Simulation summary

| Compound | System | Method | Remark | Mean ICOHP per Cl-Rh bond, added Cl with 4 Rh neighbors [eV] | Average Cl–Rh ICOBI of added Cl atoms coordinated to 4 Rh |
|---|---|---|---|---|---|
| Cl/Rh(100) with 0.9 Cl atoms nm⁻² adsorbed on the originally clean surface | periodic surface cell, 1.15 nm² in area | r2SCAN+rVV10 | from a provisional projection; its electronic state is in doubt | -1.46 | 0.21 |